DFT results

formula; theory; remark; result
Cu in Al at 550 K; DFT (r2SCAN); -; "free energy change per solute atom on segregation from the bulk to grain boundaries -0.311 eV; most negative segregation energy -0.585 eV; change in crystal volume due to one solute atom -5.44 Å3"
Fm-3m Pt(100)/I-42m Cu2CdGeSe4(001); r2SCAN+rVV10 with HSE06 band edges; this method failed a lab check: a barrier's change between two metals on one substrate; "ΦBn 0.0361 eV; ΦBp 0.792 eV"